DFT-r2SCAN gives Fe3PdN (Pm-3m) a V/N of 11 Å³/atom.